Te6 V1 Zr2, neutral vacancy on the Te sublattice (v_{Te}) (next to 2 V and 1 Zr) in a sheet, 27-atom simulation cell
functional: HISS
remark: doubtful: this k-mesh is coarse for a metal
WF: 5.19 eV

Ag5 Mg1 Sc4 (P4/mmm), (110) surface plane, film 9.4 angstroms in thickness
functional: r2SCAN+D3(BJ)-ATM
WF: 3.68 eV

Al1 C1 Cr1 Ta1, (101̄0)-oriented film, ca. 8 Å thick, in the ordered crystal's own setting
functional: HSE06 hybrid DFT
remark: doubtful
WF: 4.27 eV

Ba1 Ga2 Ni1 (R3̄m), (101̄0) surface plane, film 3.6 angstroms in thickness
functional: WC
WF: 3.02 eV

Ta4Ga2N (Pbam), (100) surface, 10.8 Å film
functional: DFT (PBEsol)
WF: 4.43 eV

Hf1 In6 Ti5 (Immm), (001) surface plane, film 12.6 angstroms in thickness
functional: DFT (PBEsol)
WF: 4.15 eV

Ge3 Ni2 Zr1 (I4/mmm), (001) surface plane, film 11.9 angstroms in thickness
functional: SOGGA
WF: 5.11 eV

Ni1 Pt1 Zn3 (C2/c), (001) surface plane, film 8.6 angstroms in thickness
functional: DFT-LDA
WF: 5.09 eV

Ti6CoCu (I4/mmm), (100) surface, 8.4 Å film
functional: r2SCAN+rVV10
WF: 4.06 eV

TaNb6Co6 (R-3m), (10-11) surface, 8.4 Å film
functional: DFT (PBEsol)
WF: 4.21 eV

Hf3 In1 Zn2, (101)-oriented film, ~12 Å thick ({301} of the parent tetragonal lattice)
functional: DFT (PBEsol)
WF: 4.07 eV

Co4 Ga3 Hf2 (C2/m), (001) surface plane, film 7.8 angstroms in thickness
functional: DFT (PBEsol)
WF: 4.97 eV